Calculated properties

r²SCAN run on Sc2GaSb (space group No. 63), -3.6% [001] uniaxial strain (remark: doubtful: the k-mesh, or the interpolation on it, may be too coarse) finished: minimum first-shell coordination distance d_min of Sc = 2.849 Å
r²SCAN run on LuScTa2O8 (space group No. 3) finished: minimum first-shell coordination distance d_min of Sc = 2.111 Å, longest Sc bond length in the first coordination shell = 2.202 Å